Simulation summary

DFT (r2SCAN) gives VAl2 (P6/mmm) a volume of 14.5 Å³/atom.
r2SCAN+D3(BJ) predicts that PdNO2F6 (Cmmm) (1.5 GPa) has a volume of 11.8 Å³/atom.
DFT (PBEsol) predicts that ZrNiGeSi (Pmn21) has a volume of 14.8 Å³/atom.
HSEsol gives MgAg2SnSe4 (I-42m) a volume of 26.6 Å³/atom.
DFT (PBEsol) gives TaV4CN4 (P3m1) a volume of 9.0 Å³/atom.
vdW-DF-cx gives NiIn2 (Fm-3m) a volume of 19.5 Å³/atom.
DFT (r2SCAN) predicts that Sc6CuAuIn4 (I4/mmm) (-1.5% biaxial strain in the (001) plane) has a volume of 20.8 Å³/atom.
PET-OMat-S+D3(BJ) (machine-learned potential) gives CuGaSeTe (I212121) (+0.8% (100) biaxial strain) a volume of 24.4 Å³/atom.